Simulation summary

Within scalar-relativistic PBE0, the isolated neutral Si–Hf diatomic system (lowest state found, referenced to the free atoms) (remark: not checked against measurements; lacks spin-orbit coupling, which matters here) is found to have a pair interaction energy at an interatomic distance of 1.5 Å of 12.10 eV, a pair interaction energy at an interatomic distance of 1.6 Å of 7.120 eV, a pair interaction energy at an interatomic distance of 1.8 Å of 1.164 eV, a pair interaction energy at an interatomic distance of 2 Å of -1.626 eV and a pair interaction energy at an interatomic distance of 2.2 Å of -2.610 eV.
an isolated pair of neutral Ru and In atoms (lowest electronic state found, relative to the separate atoms) was studied in scalar-relativistic r2SCAN (remark: not checked against measurements), where its pair interaction energy at an interatomic distance of 0.35 Å equals 8463.4 eV, its pair interaction energy at an interatomic distance of 0.4 Å equals 5807.3 eV, its pair interaction energy at an interatomic distance of 0.45 Å equals 4163.6 eV, its pair interaction energy at an interatomic distance of 0.5 Å equals 3086.6 eV, its pair interaction energy at an interatomic distance of 0.6 Å equals 1765.8 eV and its pair interaction energy at an interatomic distance of 0.7 Å equals 1014.0 eV.
Within scalar-relativistic ωB97M-V, an isolated pair of neutral Be and Se atoms (lowest electronic state found, relative to the separate atoms) (remark: not checked against measurements) is found to have a pair interaction energy at an interatomic distance of 0.8 Å of 68.30 eV, a pair interaction energy at an interatomic distance of 0.9 Å of 44.79 eV, a pair interaction energy at an interatomic distance of 1 Å of 29.41 eV, a pair interaction energy at an interatomic distance of 1.1 Å of 18.60 eV, a pair interaction energy at an interatomic distance of 1.2 Å of 10.90 eV and a pair interaction energy at an interatomic distance of 1.3 Å of 5.557 eV.
Within scalar-relativistic Hartree-Fock, an isolated pair of neutral Be and Br atoms (lowest electronic state found, relative to the separate atoms) (remark: not checked against measurements) is found to have a pair interaction energy at an interatomic distance of 1.4 Å of 3.002 eV, a pair interaction energy at an interatomic distance of 1.5 Å of 0.389 eV and a pair interaction energy at an interatomic distance of 1.6 Å of -1.259 eV.
an isolated pair of neutral Si and Cu atoms (lowest electronic state found, relative to the separate atoms) was studied in scalar-relativistic PBE0 (remark: not checked against measurements), where its pair interaction energy at an interatomic distance of 0.2 Å equals 7741.7 eV, its pair interaction energy at an interatomic distance of 0.25 Å equals 4886.2 eV, its pair interaction energy at an interatomic distance of 0.3 Å equals 3189.7 eV, its pair interaction energy at an interatomic distance of 0.35 Å equals 2160.3 eV, its pair interaction energy at an interatomic distance of 0.4 Å equals 1502.0 eV and its pair interaction energy at an interatomic distance of 0.45 Å equals 1073.2 eV.
an isolated pair of neutral N and Xe atoms (lowest electronic state found, relative to the separate atoms) was studied in scalar-relativistic LDA (remark: not checked against measurements), where its pair interaction energy at an interatomic distance of 0.5 Å equals 781.1 eV, its pair interaction energy at an interatomic distance of 0.6 Å equals 446.1 eV, its pair interaction energy at an interatomic distance of 0.7 Å equals 271.0 eV, its pair interaction energy at an interatomic distance of 0.8 Å equals 172.8 eV, its pair interaction energy at an interatomic distance of 0.9 Å equals 112.5 eV and its pair interaction energy at an interatomic distance of 1 Å equals 71.30 eV.
the isolated neutral Ne–Ag diatomic system (lowest state found, referenced to the free atoms) was studied in scalar-relativistic LDA (remark: not checked against measurements), where its pair interaction energy at an interatomic distance of 0.5 Å equals 926.3 eV, its pair interaction energy at an interatomic distance of 0.6 Å equals 516.0 eV, its pair interaction energy at an interatomic distance of 0.7 Å equals 304.4 eV, its pair interaction energy at an interatomic distance of 0.8 Å equals 187.7 eV, its pair interaction energy at an interatomic distance of 0.9 Å equals 119.0 eV and its pair interaction energy at an interatomic distance of 1 Å equals 76.53 eV.
the isolated neutral Nb–Ir diatomic system (lowest state found, referenced to the free atoms) was studied in scalar-relativistic ωB97M-V (remark: not checked against measurements), where its pair interaction energy at an interatomic distance of 0.35 Å equals 10576.2 eV, its pair interaction energy at an interatomic distance of 0.4 Å equals 7262.2 eV, its pair interaction energy at an interatomic distance of 0.45 Å equals 5073.2 eV, its pair interaction energy at an interatomic distance of 0.5 Å equals 3584.9 eV, its pair interaction energy at an interatomic distance of 0.6 Å equals 1922.2 eV and its pair interaction energy at an interatomic distance of 0.7 Å equals 1106.5 eV.